First-principles data

Compound  System  Functional  Remark  log10 of the rate constant of the forward reaction in s⁻¹ at 200 °C  log10 of the rate constant of the forward reaction in s⁻¹ at 300 °C  log10 of the rate constant of the forward reaction in s⁻¹ at 400 °C  log10(k_rev/s⁻¹) at 300 °C, per site at unit coverages
reaction Al(N(CH3)3)* → Al* + N(CH3)3* on Rh(111) precovered with 11.9 AlF per nm²  slab area 1.01 × 10⁻¹⁴ cm² per cell  harmonic transition-state theory on r²SCAN+rVV10//rev-vdW-DF2  the same calculation in rev-vdW-DF2 missed its lab check on clean surfaces' barriers; the layer rearranges into a higher form than its reference, and a lower one may exist; the search may have missed a lower arrangement of the layer; only an estimate, as no saddle converged; the slab's lower magnetic state isn't used  9.7  10.4  10.9  10.6